First-principles data

crystal	space group	system	method	remark	expansion normal to the sheet [Å]
hexagonal Ru	P6₃/mmc	(0001) cleavage through a layer of interstitial H, 1 H per 4 primitive in-plane unit cells (planar density 3.95 × 10¹⁴ cm⁻²), electrically neutral cell, fracture plane between layers 2.13 Å apart, H inside the crystal before fracture	DFT (r2SCAN)	estimated from the stress that remains	0.02